Computed values

Q: What does r²SCAN give for Rh4AlSi3 [R3]?
A: The imaginary part of the dielectric constant due to interband transitions at 0.5 eV is 17, the imaginary part of the dielectric constant due to interband transitions at 0.75 eV is 18, the imaginary part of the dielectric constant due to interband transitions at 1 eV is 25, the imaginary part of the dielectric constant due to interband transitions at 1.25 eV is 16, the imaginary part of the dielectric constant due to interband transitions at 1.5 eV is 14 and the imaginary part of the dielectric constant due to interband transitions at 2 eV is 12.

Task: estimate the r²SCAN result for Cu5Zn2Al2 [C2/m].
Answer: imaginary part of the dielectric constant due to interband transitions at 0.5 eV 43, imaginary part of the dielectric constant due to interband transitions at 0.75 eV 38, imaginary part of the dielectric constant due to interband transitions at 1 eV 18, imaginary part of the dielectric constant due to interband transitions at 1.25 eV 13, imaginary part of the dielectric constant due to interband transitions at 1.5 eV 11 and imaginary part of the dielectric constant due to interband transitions at 2 eV 17

Q: What does r²SCAN give for monoclinic CuGeY₂ [P2₁/m]?
A: The saturation magnetization is 0.11 T and the electron spin polarisation at εF is 46 %.

Q: What does r²SCAN give for monoclinic Ba₂N₂O₁₁Ti₆ [C2/m]?
A: The formation energy is -3.09 eV atom⁻¹.

Q: What does r2SCAN + spin-orbit coupling give for half-Heusler CoSnTa?
A: The spin splitting ΔEVB is 4 meV, the k-linear spin-splitting coefficient of the valence band is 0.13 eV Å and the magnitude of the conduction-band spin splitting is 0.00 meV.

Task: estimate the r²SCAN result for T′-phase samarium cuprate.
Answer: antiferromagnetic ordering temperature in the absence of 4f moments 157 K, molecular-field ordering temperature without the contribution of the 4f moments 357 K, Curie-Weiss temperature ΘCW (4f moments not included) -334 K, magnon band width 520 meV and highest magnon speed 140 km/s

Task: estimate the r²SCAN result for orthorhombic CaF₄Mg [Cmc2₁].
Answer: electric field gradient Vzz at Ca 4.09 ×10²¹ V/m², quadrupole asymmetry parameter for calcium 0.07, magnitude of the Ca quadrupole coupling constant 4.03 MHz, highest nuclear quadrupole resonance frequency of calcium 0.863 MHz, electric field gradient Vzz at Mg -0.57 ×10²¹ V/m² and quadrupole asymmetry parameter for magnesium 0.58

Task: estimate the r²SCAN result for TiNb3Ir4 [P4/mmm].
Answer: R(450 nm) 60 %, R(550 nm) 57 %, R(633 nm) 54 % and R(650 nm) 53 %

Task: estimate the HSE result for LuFeTeO6 [P-31c].
Answer: calculated E_gap 3.89 eV

Task: estimate the r2SCAN+rVV10 result for rhombohedral Bi₅Cl₁₂Ga₃ [R3̄c].
Answer: conduction-band effective mass 4.90 mₑ

Q: What does r²SCAN give for YSiO2N [Cmcm]?
A: The dE_g/dP is 15.5 meV/GPa, the calculated band gap volume deformation potential is -2.02 eV, the calculated direct band gap deformation potential ∂Eg,dir/∂ln V is -2.02 eV and the K is 131 GPa.

Task: estimate the HSE result for triclinic CuLi₂O₈W₂ [P1̄].
Answer: calculated Eg (direct) 3.82 eV and calculated band gap with SOC 3.70 eV